First-principles data

- N diffusion along the (21-31) twin boundary in hcp Ru: PBEsol (remark: the same calculation in r2SCAN missed its lab check) sum of migration energy along [-12-1-3] and any defect formation energy 0.50 eV, activation energy including any defect formation (in the plane, perpendicular to [-12-1-3]) 1.37 eV, activation energy difference relative to bulk diffusion, along the easiest direction -0.57 eV, Q<sub>gb</sub>,min − Q<sub>bulk</sub> + E<sub>seg</sub> -2.31 eV
- Cu diffusion along the Σ5 (001) twist grain boundary in fcc Al: PBEsol (remark: the same calculation in r2SCAN missed its lab check; may depend on the cell's width) sum of migration energy along [310] and any defect formation energy 0.87 eV, sum of migration energy along [-130] and any defect formation energy 0.80 eV, activation energy difference relative to bulk diffusion, along the easiest direction -0.54 eV, Q<sub>gb</sub>,min − Q<sub>bulk</sub> + E<sub>seg</sub> -0.82 eV
- Mo diffusion along the coincidence-site-lattice interface between Ru(0001) and N-terminated TiN(111), 16:13 surface unit cells, twist angle 13.9°, in-plane strain in TiN of 0.3% and 0.3%: r2SCAN (remark: this method missed its lab check; an idealized interface) sum of migration energy along [2-1-10] and any defect formation energy 3.39 eV, sum of migration energy along [01-10] and any defect formation energy 3.39 eV, activation energy difference relative to bulk diffusion, along the easiest direction -1.87 eV, Q<sub>gb</sub>,min − Q<sub>bulk</sub> + E<sub>seg</sub> -2.87 eV
- interfacial diffusion of Cu at the Rh(111)/β-Si<sub>3</sub>N<sub>4</sub>(0001) coincidence interface, 25:3 surface unit cells, twist angle 30°, in-plane strain in Si<sub>3</sub>N<sub>4</sub> of 2% and 2%: RPBE (remark: the same calculation in r2SCAN missed its lab check; an idealized interface) sum of migration energy along [-101] and any defect formation energy 2.59 eV, sum of migration energy along [1-21] and any defect formation energy 2.59 eV, activation energy difference relative to bulk diffusion, along the easiest direction -0.62 eV, Q<sub>gb</sub>,min − Q<sub>bulk</sub> + E<sub>seg</sub> -1.13 eV
- Nb diffusion along the Σ17 (530)[001] symmetric tilt grain boundary in bcc Mo: r2SCAN (remark: this method missed its lab check) sum of migration energy along [001] and any defect formation energy 3.14 eV, sum of migration energy along [3-50] and any defect formation energy 3.33 eV
- Re migration in bulk Ir: r2SCAN (remark: this method missed its lab check; not relaxed in its magnetic state) activation energy for diffusion (including any defect formation energy) 4.99 eV
- Cu diffusing along the Al(111)/TiN(111) CSL interface (Ti termination), 13:12 surface unit cells, twist angle 16.1°, in-plane strain in TiN of -1.7% and -1.7%: r2SCAN (remark: this method missed its lab check; an idealized interface) sum of migration energy along [-101] and any defect formation energy 1.10 eV, sum of migration energy along [1-21] and any defect formation energy 1.10 eV, activation energy difference relative to bulk diffusion, along the easiest direction -0.29 eV, Q<sub>gb</sub>,min − Q<sub>bulk</sub> + E<sub>seg</sub> -0.46 eV
- In diffusing along the Ir(111)/TiN(111) CSL interface (Ti termination), 16:13 surface unit cells, twist angle 13.9°, in-plane strain in TiN of 0.8% and 0.8%: PBEsol (remark: the same calculation in r2SCAN missed its lab check; an idealized interface; metastable, as the host can rebuild around the defect) sum of migration energy along [-101] and any defect formation energy 3.81 eV, sum of migration energy along [1-21] and any defect formation energy 3.81 eV, activation energy difference relative to bulk diffusion, along the easiest direction -0.47 eV, Q<sub>gb</sub>,min − Q<sub>bulk</sub> + E<sub>seg</sub> -0.86 eV
- transgranular (lattice) diffusion of N in fcc Au: RPBE (remark: the same calculation in r2SCAN missed its lab check) activation energy for diffusion (including any defect formation energy) 0.66 eV
- Cl diffusion along the coincidence interface of Rh(111) with two sheets of graphene, 13:16 coincidence cell, 13.9° rotation, graphene strained -1.6% and -1.6%: RPBE+D4 (remark: the same calculation in r2SCAN missed its lab check; an idealized interface; its electronic state is unsure; its dispersion energy is unsure) sum of migration energy along [-101] and any defect formation energy 0.76 eV, sum of migration energy along [1-21] and any defect formation energy 0.76 eV, activation energy difference relative to bulk diffusion, along the easiest direction -3.09 eV, Q<sub>gb</sub>,min − Q<sub>bulk</sub> + E<sub>seg</sub> -6.00 eV
- Sn diffusion along the coincidence-site-lattice interface between Mo(110) and Ti-terminated TiN(111), 14:13 surface unit cells, twist angle 0.8°, in-plane strain in TiN of 0.2% and -2.7%: PBEsol (remark: the same calculation in r2SCAN missed its lab check; an idealized interface) sum of migration energy along [-111] and any defect formation energy 3.88 eV, sum of migration energy along [1-12] and any defect formation energy 3.88 eV, activation energy difference relative to bulk diffusion, along the easiest direction -0.11 eV, Q<sub>gb</sub>,min − Q<sub>bulk</sub> + E<sub>seg</sub> -0.86 eV
- P diffusing along the Cu(111)/TiN(111) CSL interface (N termination), 4:3 surface unit cells, twist angle 30°, in-plane strain in TiN of -2.4% and -2.4%: PBEsol (remark: the same calculation in r2SCAN missed its lab check; an idealized interface) sum of migration energy along [-101] and any defect formation energy 2.09 eV, sum of migration energy along [1-21] and any defect formation energy 2.09 eV, activation energy difference relative to bulk diffusion, along the easiest direction 0.45 eV, Q<sub>gb</sub>,min − Q<sub>bulk</sub> + E<sub>seg</sub> 0.10 eV
- Mg diffusion along the coincidence interface of Cu(111) with two sheets of graphene, 12:13 coincidence cell, 16.1° rotation, graphene strained -1.5% and -1.5%: rev-vdW-DF2 (remark: the same calculation in r2SCAN missed its lab check; an idealized interface) sum of migration energy along [-101] and any defect formation energy 0.96 eV, sum of migration energy along [1-21] and any defect formation energy 0.96 eV, activation energy difference relative to bulk diffusion, along the easiest direction -0.72 eV, Q<sub>gb</sub>,min − Q<sub>bulk</sub> + E<sub>seg</sub> -1.19 eV
- H diffusion along the Mo(110)/Ru(0001) coincidence interface, 15:16 coincidence cell, rotation angle 24.7°, Ru strained by 3% and 0.9%: r2SCAN (remark: this method missed its lab check; an idealized interface) sum of migration energy along [-111] and any defect formation energy 0.48 eV, sum of migration energy along [1-12] and any defect formation energy 0.48 eV, activation energy difference relative to bulk diffusion, along the easiest direction 0.31 eV, Q<sub>gb</sub>,min − Q<sub>bulk</sub> + E<sub>seg</sub> -0.19 eV
- fluorine interfacial diffusion at the coincidence-lattice interface of Cu(111) against N-terminated WC-type TaN(0001), 4:3 surface unit cells, twist angle 30°, in-plane strain in TaN of -0.6% and -0.6%: RPBE (remark: the same calculation in r2SCAN missed its lab check; an idealized interface) sum of migration energy along [-101] and any defect formation energy 0.71 eV, sum of migration energy along [1-21] and any defect formation energy 0.71 eV
- S diffusion along the Σ9 (114)[1-10] symmetric tilt grain boundary in fcc Rh: PBEsol (remark: the same calculation in r2SCAN missed its lab check) sum of migration energy along [1-10] and any defect formation energy 1.15 eV, sum of migration energy along [22-1] and any defect formation energy 2.35 eV, activation energy difference relative to bulk diffusion, along the easiest direction -1.36 eV, Q<sub>gb</sub>,min − Q<sub>bulk</sub> + E<sub>seg</sub> -2.31 eV
- Cu diffusion along the coincidence interface of Ru(0001) with two sheets of graphene, 13:16 coincidence cell, 13.9° rotation, graphene strained -1% and -1%: RPBE+D4 (remark: the same calculation in r2SCAN missed its lab check; an idealized interface; its electronic state is unsure; its dispersion energy is unsure) sum of migration energy along [2-1-10] and any defect formation energy 3.13 eV, sum of migration energy along [01-10] and any defect formation energy 3.13 eV, activation energy difference relative to bulk diffusion, along the easiest direction -2.04 eV, Q<sub>gb</sub>,min − Q<sub>bulk</sub> + E<sub>seg</sub> -3.06 eV
- Si diffusion along the coincidence interface of W(001) with TiN(001), 8:9 surface unit cells, twist angle 45°, in-plane strain in TiN of -0.2% and -0.2%: PBEsol (remark: the same calculation in r2SCAN missed its lab check; an idealized interface) sum of migration energy along [010] and any defect formation energy 3.29 eV, sum of migration energy along [-100] and any defect formation energy 3.21 eV, activation energy difference relative to bulk diffusion, along the easiest direction -1.77 eV, Q<sub>gb</sub>,min − Q<sub>bulk</sub> + E<sub>seg</sub> -3.51 eV
- Ge diffusion along the Rh(111)/Al-terminated α-Al<sub>2</sub>O<sub>3</sub>(0001) coincidence interface, 3:1 surface unit cells, twist angle 30°, in-plane strain in Al<sub>2</sub>O<sub>3</sub> of -2.2% and -2.2%: RPBE (remark: the same calculation in r2SCAN missed its lab check; an idealized interface; the cell's two interfaces act on each other across the thin layer) sum of migration energy along [-101] and any defect formation energy 1.80 eV, sum of migration energy along [1-21] and any defect formation energy 1.80 eV, activation energy difference relative to bulk diffusion, along the easiest direction -1.06 eV, Q<sub>gb</sub>,min − Q<sub>bulk</sub> + E<sub>seg</sub> -1.36 eV
- Mg interface diffusion at the Cu(111) ∥ α-quartz SiO<sub>2</sub>(0001) CSL interface (O-terminated), 4:1 surface unit cells, twist angle 0°, in-plane strain in SiO<sub>2</sub> of 2.8% and 2.8%: r2SCAN (remark: this method missed its lab check; an idealized interface; the defect probably lies lower away from the interface; may depend on the cell's width) sum of migration energy along [1-21] and any defect formation energy 2.01 eV, activation energy difference relative to bulk diffusion, along the easiest direction -0.11 eV, Q<sub>gb</sub>,min − Q<sub>bulk</sub> + E<sub>seg</sub> -3.26 eV
- oxygen diffusion along the [001]-tilt Σ13 (510) symmetric grain boundary in bcc W: PBEsol (remark: the same calculation in r2SCAN missed its lab check) sum of migration energy along [001] and any defect formation energy 0.74 eV, sum of migration energy along [1-50] and any defect formation energy 3.30 eV, activation energy difference relative to bulk diffusion, along the easiest direction 0.54 eV, Q<sub>gb</sub>,min − Q<sub>bulk</sub> + E<sub>seg</sub> -2.68 eV
- N diffusion along the coincidence interface of Rh(111) with N-terminated WC-type TaN(0001), 16:13 surface unit cells, twist angle 13.9°, in-plane strain in TaN of 1.5% and 1.5%: PBEsol (remark: the same calculation in r2SCAN missed its lab check; an idealized interface) sum of migration energy along [-101] and any defect formation energy 1.12 eV, sum of migration energy along [1-21] and any defect formation energy 1.12 eV, activation energy difference relative to bulk diffusion, along the easiest direction -0.27 eV, Q<sub>gb</sub>,min − Q<sub>bulk</sub> + E<sub>seg</sub> -0.34 eV
- H diffusion along the coincidence interface of Ru(0001) with β-Si3N4(0001), matched at 25:3 surface cells, rotated by 30°, Si3N4 strained by 2.6% and 2.6%: RPBE (remark: the same calculation in r2SCAN missed its lab check; an idealized interface) sum of migration energy along [2-1-10] and any defect formation energy 0.85 eV, sum of migration energy along [01-10] and any defect formation energy 0.85 eV, activation energy difference relative to bulk diffusion, along the easiest direction 0.35 eV, Q<sub>gb</sub>,min − Q<sub>bulk</sub> + E<sub>seg</sub> -0.27 eV
- Al diffusion along the coincidence interface of Rh(111) with N-terminated TiN(111), matched at 16:13 surface cells, rotated by 13.9°, TiN strained by -0.4% and -0.4%: r2SCAN (remark: this method missed its lab check; an idealized interface) sum of migration energy along [-101] and any defect formation energy 1.89 eV, sum of migration energy along [1-21] and any defect formation energy 1.89 eV, activation energy difference relative to bulk diffusion, along the easiest direction -1.57 eV, Q<sub>gb</sub>,min − Q<sub>bulk</sub> + E<sub>seg</sub> -1.84 eV
- Sn diffusion along the coincidence interface of Cu(111) with Ru(0001), matched at 13:12 surface cells, rotated by 16.1°, Ru strained by -2.7% and -2.7%: RPBE (remark: the same calculation in r2SCAN missed its lab check; an idealized interface) sum of migration energy along [-101] and any defect formation energy 1.33 eV, sum of migration energy along [1-21] and any defect formation energy 1.33 eV, activation energy difference relative to bulk diffusion, along the easiest direction -0.13 eV, Q<sub>gb</sub>,min − Q<sub>bulk</sub> + E<sub>seg</sub> -0.63 eV
- Cl diffusion along the Σ5(310)[001] STGB in fcc Cu: PBEsol (remark: the same calculation in r2SCAN missed its lab check) sum of migration energy along [001] and any defect formation energy 0.87 eV, sum of migration energy along [1-30] and any defect formation energy 1.33 eV, activation energy difference relative to bulk diffusion, along the easiest direction -0.73 eV, Q<sub>gb</sub>,min − Q<sub>bulk</sub> + E<sub>seg</sub> -1.83 eV
- Si diffusion along the coherent interface of Rh(111) with Ru(0001), matched at 1:1 surface cells, rotated by 0°, Ru strained by -0.6% and -0.6%: PBEsol (remark: the same calculation in r2SCAN missed its lab check; an idealized interface) sum of migration energy along [-101] and any defect formation energy 3.04 eV, sum of migration energy along [1-21] and any defect formation energy 3.04 eV, activation energy difference relative to bulk diffusion, along the easiest direction -0.20 eV, Q<sub>gb</sub>,min − Q<sub>bulk</sub> + E<sub>seg</sub> -0.17 eV